Simulation summary

With r2SCAN+rVV10, we obtain for a (001)-oriented Ge3SiS8 surface (space group P2_1/m) a surface energy per unit area of 0.12 J/m^2.

With GGA-PBEsol, we obtain for MgPdSn (space group F-43m) a crystallographic density D_x of 6.71 g/cm³ and a N(E_F) of 0.43 per eV per atom.

With r²SCAN, we obtain for BaMoO3 (space group P6_3/mmc) (remark: the magnetic order is undecided) a net magnetization of 0.00 μB per atom.

With phonons at Γ and the response to a field (r2SCAN+rVV10), we obtain for SnGe2Te3 (space group Cm) a total (electronic + ionic) dielectric constant passed to AMSET of 111.3 and an effective polar optical phonon energy ħω_po of 18 meV.

Calculations on NaYVWO6 (space group P2_1) (gap: own, wavelength: 589, thickness: 30) with r2SCAN+U with independent particles and r2SCAN+U's gap, at long wavelengths yield a static refractive index in the independent-particle approximation of 2.69 and an independent-particle birefringence Δn in the long-wavelength limit of 0.152.

With r2SCAN+D4, we obtain for tungsten sulfoselenide (WSeS) (space group P-6m2) a rigidity modulus of 39 GPa and an elastic modulus of 93 GPa.

With r2SCAN+U, we obtain for CaMn4O5 (space group R-3m) a crystallographic density D_x of 4.92 g/cm³ and an E_compound − E_competing phases of 17 meV per atom.

With r²SCAN, we obtain for a (132)-oriented beta-lutetium pyrosilicate surface a surface energy per unit area of 1.36 J/m^2.

With AMSET without the carriers' screening of phonons (r2SCAN's bands fitted to HSE06's, with spin-orbit coupling), we obtain for Rh7As5Se11 (space group R3) (temperature: 600, bands: hse06, carriers: electrons, doping: 19) a thermoelectric power from AMSET for 10¹⁹ electrons/cm³ at 600 K of -435 μV K⁻¹, a peak n-type thermoelectric power factor S²σ at 600 K from AMSET of 57.5 μW/(cm K²), an AMSET-calculated best-axis power factor (PF) at 600 K, maximized over electron concentration of 64.2 μW/(cm K²), a ratio of the maximum n-type power factor along the best axis to the worst-axis power factor at the same carrier concentration (AMSET, 600 K) of 1.5 and a ZT at optimal n-type doping (T = 600 K, assumed κ_L) of 1.69.

Calculations on K2V4O10(SeO3) (space group P1) with r²SCAN yield a calculated E_g of 2.51 eV.

Calculations on Ba3Ru2O10 (space group P3) (temperature: 300) with Boltzmann equation in r2SCAN (remark: without scattering by spins) yield a Tr(κ_L)/3 at 300 K from DFT (r2SCAN) and the Boltzmann transport equation of 0.45 W/m·K, a lattice thermal conductivity along the least conductive direction at 300 K (BTE, r2SCAN) of 0.43 W/m·K and a κ_L,max/κ_L,min at 300 K (r2SCAN, BTE) of 1.11.

With r2SCAN+U+rVV10, we obtain for CoOCl (space group Pmmn) a largest atomic magnetic moment of 2.82 μ_B, a μ_0M_s of 0.00 T and a lowest energy among non-FM spin configurations, referenced to FM of -216 meV per magnetic atom.